Bi2 Ga1 In1(102) slab (I-42d)
functional: r2SCAN
r2SCAN E_ads(NH3, molecular): -0.87 eV

CaHfIr2 (P4/mmm)
functional: r2SCAN
magnetic moment: 0.00 Bohr magnetons per atom

Ge2 Ni1 Rh4 (Pnma)
functional: r2SCAN
magnetic moment: 0.00 Bohr magnetons per atom

Cu1 Ga3 La1 (P4/nmm), face: (0 0 1)
functional: r2SCAN
surface energy γ of the (001) face with its energetically favored termination: 1.07 J/m2
work function Φ of the (001) surface (lowest-energy termination): 2.80 eV

As2 Co1 Mg1 O7 (P2_1/c)
functional: r²SCAN+U
bulk modulus B0: 104 GPa

palmierite-type barium orthovanadate
functional: r²SCAN+rVV10
fully quasi-harmonic mean linear thermal expansivity at room temperature computed with r2SCAN: 15.2 ppm/K
absolute ratio of negative- to positive-Grüneisen mode contributions to thermal expansion at room temperature, calculated with r²SCAN: 0.00 %

Lu3 P2 S1 (P-3m1)
functional: r2SCAN
formation energy from the elements: -1.96 eV/atom

monoclinic Pt3Si(110) slab
functional: r2SCAN
surface energy: 1.50 J/m2